Computed values

| compound | space group | functional | remark | surface energy σ [J/m²] |
|---|---|---|---|---|
| WNb$_{11}$Ga$_3$MnO$_{36}$ (0 0 1) surface | P1, triclinic | r²SCAN | may be polar | 0.65 |